DFT results

At the GGA-PBEsol level, WScMg2S3O3 [P1, triclinic] shows an incompressibility of 95 GPa.